First-principles data

Calculations on ZnTiO₃ (110) [Cmc2₁] (11.8 Å thin film) with HISS yield a calculated min. direct gap of 5.321 eV. Measurements on bulk ZnTiO3 (R-3) find a band gap of 3.06 eV.

Calculations on a neutral Cs vacancy defect (Vac_{Cs}) (6-fold site) in Cs₃AgF₄ [Immm] (32-atom simulation cell) with PBEsol yield a net spin magnetic moment per cell of 1 μ_B and a largest atomic spin magnetic moment of 0.177 μ_B.

With HSE06, we obtain for a (112̄0)-cut slab of Sc₂Ag₂C (slab thickness of about 10 Å, indexed in the ordered cell, Sc atoms nearest the surface replaced with Mg) a vacuum work function of 3.9 eV.

Calculations on neutral interstitial Se (Seᵢ) in Sn₂Pt₃S₂Se₈ [P3m1] (45-atom cell, chemical potentials of the pure elements) with r2SCAN+D3(BJ) yield a defect formation energy of 1.6 eV.

With r2SCAN+SOC, we obtain for Rh₂PtIn [I4/mmm] an electronic density of states near the Fermi level (within about 0.2 eV) of 1.175 states/eV per atom and a Fermi velocity averaged over the Fermi surface of 1.996 10⁵ m/s.

With PET-OMat-S (machine-learned potential), we obtain for the (100) surface of KGdPdO3 [C2/m] (6.3 Å film) a surface energy of 0.6 J m-2.

Calculations on AgAl (001) [Fd3̄m] (10.0 Å thin film) with LDA (VWN) (remark: doubtful) yield an electronic density of states near the Fermi level (within about 0.2 eV) of 0.395 states/eV per atom.

Calculations on WIrRh (010) [P2₁/m] (10.8 Å thin film) with mBEEF yield a vacuum work function of 5.2 eV.

Calculations on ZrRu₂Si₂ (100) [I4/mmm] (8.1 Å thin film) with HSE06 yield a calculated bandgap of 0.0 eV.

With r²SCAN, we obtain for Sr₄Cd₂BiSb₃ [Cm] a directionally averaged hole effective mass (harmonic mean) of 0.220 m0 and an enthalpy of mixing ΔH_mix from the Cmc21 end members Sr₂CdSb₂ and Sr₂CdBi₂ of 1.022 meV atom⁻¹.

Calculations on the (100) surface of TaIr [Pmma] (13.7 Å film) with BLYP (remark: doubtful: it includes the strain energy of another functional's geometry) yield a surface energy of 1.8 J m-2.

Calculations on α-BaCu₂S₂ (001) (15.3 Å thin film) with r²SCAN yield a nearest-neighbor distance averaged over all atoms of 2.433 Å, a slab thickness between the outermost nuclei of 13.69 Å and a shortest interatomic contact of 2.216 Å.

With PBEsol, we obtain for MgPb₃S₄ (112̄0) [R3̄m] (8.1 Å thin film) an ionization potential (IP) of 4.8 eV.

Calculations on Sc₂BiS [C2/m] with PBEsol yield an electronic density of states near the Fermi level (within about 0.4 eV) of 0.597 states/eV per atom.

With HISS, we obtain for CaYPt₄Sn₂ (112̄0) [P6̄m2] (4.5 Å thin film) a vacuum work function of 3.8 eV.

Calculations on C substituting for N (next to 3 Al and 1 Mo) in MoAlN2 [P3m1] (25% C) with PBEsol yield an electronic density of states near the Fermi level (within about 0.4 eV) of 0.448 states/eV per atom.

With r²SCAN, we obtain for Pt₅Ni₃ [P4/mmm] an electronic density of states near the Fermi level (within about 0.4 eV) of 0.962 states/eV per atom, a spin polarization near EF of -49.53 % and a largest atomic spin magnetic moment of 1.006 μ_B.

Calculations on a (110)-cut slab of Pd₈Cu (parent-cubic {100} orientation, thickness of about 12 Å, with replacement of the outermost palladium by platinum) with r²SCAN yield a vacuum work function of 5.8 eV.

With PBEsol, we obtain for LiCN [Pnma] an average electron effective mass of 1.34 m0.

With r²SCAN, we obtain for CaScSe₂ (100) [P4/nmm] (9.9 Å thin film) a calculated bandgap of 0.0 eV.

Calculations on a Si substitutional on Ga (Si_{Ga}) in MgZrGa₂ [P4/mmm] (1 in every 16 substituted) with PET-OMAD-S (machine-learned potential) yield a substitutional energy of 0.1 eV.

Calculations on Ti6TeSe [Pm-3] with PBEsol yield an electronic density of states near the Fermi level (within about 0.4 eV) of 1.317 states/eV per atom, a largest normal-mode wavenumber at the simulation cell's Brillouin-zone center of 279.8 cm-1 and an enthalpy of mixing ΔH_mix from the Pm3̄n end members Ti₃Te and Ti₃Se of 16.20 meV atom⁻¹.

With vdW-DF-C09, we obtain for D022 TaAl₃ [I4/mmm] an electronic density of states near the Fermi level (within about 0.4 eV) of 0.188 states/eV per atom.

Calculations on a neutral Te vacancy defect (Vac_{Te}) (site 2 of 2) in ordered ZnS₀.₄Se₀.₂Te₀.₄ [Cm] (30-atom cell, chemical potentials of the pure elements) with PET-OMAD-S (machine-learned potential) yield a defect formation energy of 2.6 eV.